crystal & space group & method & net spin moment [μB per atom] \\
\hline
hexagonal La5Ge3 & P6_3/mcm, #193 & HSE06 & 0.00 \\